Formula & Symmetry & System & Theory & Remark & Result \\
\hline
zinc blende SiC & - & Fe interstitial, defect charge +2, carrier-phonon scattering not included & HSE06 (partly with r2SCAN force constants) + T-matrix and Boltzmann transport & the same calculation in r2SCAN missed its lab check on dopants that give free carriers; the defect's scattering is probably a little low; may not be converged in the phonon mesh & defect concentration giving Δκ$_L$/κ$_L$,0 = −10% at room temperature 6.7e+18 per cm³; defect concentration giving Δκ$_L$/κ$_L$,0 = −50% at room temperature 9.6e+19 per cm³ \\
diamond (C) & - & Mn at a substitutional site, charge state +1, 2 unpaired electrons, free-carrier scattering neglected & r2SCAN + T-matrix and Boltzmann transport & this method missed its lab check on dopants that give free carriers; leaves out scattering by the defect's spin or reorientation & defect concentration giving Δκ$_L$/κ$_L$,0 = −10% at room temperature 1.5e+18 per cm³; defect concentration giving Δκ$_L$/κ$_L$,0 = −50% at room temperature 2.3e+19 per cm³ \\
diamond cubic Si & #227 & S at a substitutional site, defect charge +2, carrier-phonon scattering not included & PBEsol (partly with r2SCAN force constants) + T-matrix and Boltzmann transport & the same calculation in r2SCAN missed its lab check on dopants that give free carriers; from a small supercell, whose images affect the defect strongly & defect concentration giving Δκ$_L$/κ$_L$,0 = −10% at room temperature 4.3e+19 per cm³; defect concentration giving Δκ$_L$/κ$_L$,0 = −50% at room temperature 7.4e+20 per cm³ \\
zinc blende InP & #216 & F interstitial, defect charge -1, carrier-phonon scattering not included & PBEsol (partly with r2SCAN force constants) + T-matrix and Boltzmann transport & the same calculation in r2SCAN missed its lab check on dopants that give free carriers; the defect's scattering is probably a little low & defect concentration giving Δκ$_L$/κ$_L$,0 = −10% at room temperature 1.1e+19 per cm³; defect concentration giving Δκ$_L$/κ$_L$,0 = −50% at room temperature 1.6e+20 per cm³ \\
alpha-Al$_2$O$_3$ & #167 & Mn dopant on an Al site, isotropic average, +1 charge state, 3 unpaired spins, electron-phonon scattering not included & r2SCAN + T-matrix and Boltzmann transport & this method missed its lab check on dopants that give free carriers; the defect's scattering is probably a little low; leaves out scattering by the defect's spin or reorientation & defect concentration giving Δκ$_L$/κ$_L$,0 = −10% at room temperature 1.3e+20 per cm³ \\
wurtzite AlN & P63mc & Bi on Al's site, charge +2, no free-carrier scattering, averaged over directions & HSE06 (partly with r2SCAN force constants) + T-matrix and Boltzmann transport & the same calculation in r2SCAN missed its lab check on dopants that give free carriers; the defect's scattering is probably a little low; from a small supercell, whose images affect the defect strongly & defect concentration giving Δκ$_L$/κ$_L$,0 = −10% at room temperature 1.3e+18 per cm³; defect concentration giving Δκ$_L$/κ$_L$,0 = −50% at room temperature 3.3e+19 per cm³ \\
zinc blende GaAs & - & Li interstitial, defect charge +1, carrier-phonon scattering not included & PBEsol (partly with r2SCAN force constants) + T-matrix and Boltzmann transport & the same calculation in r2SCAN missed its lab check on dopants that give free carriers; the defect's scattering is probably a little low & defect concentration giving Δκ$_L$/κ$_L$,0 = −10% at room temperature 6.1e+19 per cm³ \\
zinc blende Ge$_{0.5}$Si$_{0.5}$ & #216 & Mn dopant on a Si site, chemically ordered model, uncharged defect, 3 unpaired e⁻ & r2SCAN + T-matrix and Boltzmann transport & this method missed its lab check; leaves out scattering by the defect's spin or reorientation; rough, as its electronic state depends on the k-points; the real, disordered material conducts heat much less well; sensitive to a small gap between the defect's levels & defect concentration giving Δκ$_L$/κ$_L$,0 = −10% at room temperature 5.7e+17 per cm³; defect concentration giving Δκ$_L$/κ$_L$,0 = −50% at room temperature 1.4e+19 per cm³ \\
ZnInGaO$_4$ & #160 & N dopant on an O site, ordered structure, O site coordinated by 3 Ga and 1 Zn, -1 charge state, electron-phonon scattering neglected, directionally averaged & PBEsol (partly with r2SCAN force constants) + T-matrix and Boltzmann transport & the same calculation in r2SCAN missed its lab check on dopants that give free carriers; the defect's scattering is probably a little low; the real, disordered material conducts heat much less well & defect concentration giving Δκ$_L$/κ$_L$,0 = −10% at room temperature 3.4e+20 per cm³ \\